Simulation summary

InGaO3 (Cmc21) / rVV10 / computed energy band gap 1.17 eV [experiment: InGaO3 (β-Ga2O3 type, C2/m): band gap = 3.3 eV (approximate)]
CaMnSi2O6 (R-3) / PBEsol+DMFT / computed energy band gap 3.53 eV
Co7Ga (Fm-3m) / HSE12 (remark: doubtful: the cell isn't fully relaxed) / computed energy band gap 0.00 eV
Mg3Ru (P63/mmc) / WC / computed energy band gap 0.00 eV
InAl3N4 (P3m1), uniaxial strain ∥ [0001]: +3% / r2SCANh / computed energy band gap 2.18 eV
InGa2Al2As5 (I-4m2) / PBEsol+D3(BJ) / computed energy band gap 0.75 eV
Ba2ScO3F (P4/nmm) / HSE06 / computed energy band gap 4.99 eV
gamma-indium(II) selenide, +1.12% shear deformation between [1-100] and [11-20] / HSE06+D3 / computed energy band gap 1.22 eV [experiment: unstrained InSe (γ, R3m): band gap = 1.29 eV]
MgCd3F8 (Immm) / TPSSh / computed energy band gap 4.82 eV
Ga5P3Sb2 (R3m), uniaxial strain ∥ [11-20]: +0.8% / HSE06 / computed energy band gap 0.35 eV
IrSiTe (P2_1/c) / B1WC / computed energy band gap 1.81 eV
hafnium germanate (C2/m) / DD-r2SCANH / computed energy band gap 6.83 eV
Sc4AlGaN2 (P-6m2) / optB86b-vdW / computed energy band gap 0.00 eV
IrPd (P-6m2) / HSE06 / computed energy band gap 0.00 eV
In4AsSb3 (P3m1) / mBEEF / computed energy band gap 0.00 eV
MoRh (P4/mmm) / HSEsol / computed energy band gap 0.00 eV [experiment: MoRh (phase not stated): band gap = 0 eV (a metal, no gap)]
LuRuSn (P4/nmm), at the lattice parameters of LaRuSn / LAK / computed energy band gap 0.00 eV
SrSc2ZrO6 (P-3m1) / rSCAN / computed energy band gap 3.61 eV
BaSrCu2S2F2 (P4mm), +2.4% shear strain between [110] and [001] / DD-r2SCANH / computed energy band gap 3.49 eV
PdAuSb2 (P-3m1) / PBEsol+DMFT / computed energy band gap 0.00 eV
LiZnAsO4 (I-4) / HSE06 / computed energy band gap 5.22 eV
Al2NP (P-4m2), uniaxial strain ∥ [100]: -1.6% / r2SCAN / computed energy band gap 0.00 eV
Sc2SiTe (R-3m), -1% (10-10) biaxial strain / HSE06 / computed energy band gap 0.00 eV
Si2N2O (Cmc21), +1.12% shear strain between [001] and [100] / HSE06 / computed energy band gap 6.58 eV